ordered W₀.₅Mo₀.₅Ge₂ (space group P4/mmm, no. 123), (110) face, 4.7 Å film by PET-OMAD-S (machine-learned potential) -> surface energy 1.65 J/m²
FePdSb₄ (space group P2₁/c, no. 14), (010) face, 6.4 Å film by r²SCAN (remark: doubtful: the cells may differ in a second way, such as a distortion that only some of them made, so their differences needn't come from the stated change) -> surface energy 0.67 J/m²
MgScGa (space group Pnma, no. 62), (001) face, 8.3 Å film by PBEsol -> surface energy 1.34 J/m²
Pt₆Ni₅Zn (space group Immm, no. 71), (001) face, 17.2 Å film by PBEsol -> surface energy 2.44 J/m²